Calculated properties

According to HSE06@PBE, orthorhombic HfGe2SiO8 (No. 47) (uniaxial strain ε = +1% along [001]) has a calculated smallest direct gap of 3.445 eV. At the WC level, monoclinic AlGaTe3 (No. 8) shows a calculated smallest direct gap of 0.535 eV. According to PBEsol, orthorhombic ordered W0.75Mo0.25O3 (No. 38) (uniaxial strain ε = -3% along [100]) has a calculated smallest direct gap of 0.303 eV. At the HSE06@PBE level, orthorhombic CdZn2Te3 (No. 36) shows a calculated smallest direct gap of 1.829 eV. According to r2SCAN, cubic SiC7 (No. 215) (+2.4% (001) biaxial strain) has a calculated smallest direct gap of 2.649 eV. At the HSE06@PBE level, hexagonal zinc telluride (No. 181) shows a calculated smallest direct gap of 1.280 eV. Experimentally, ZnTe (F-43m) has a band gap of 2.26 eV (298 K). According to HSE06, orthorhombic ordered TiSi0.5Ge0.5O4 (No. 71) ((001) biaxial strain, ε_∥ = +1.5%, ε_⊥ = 0) has a calculated smallest direct gap of 2.751 eV. At the GW (G₀W₀@PBE) level, SnSiO4 (Cmmm) (-0.8% uniaxial strain along [100]) shows a calculated smallest direct gap of 4.224 eV.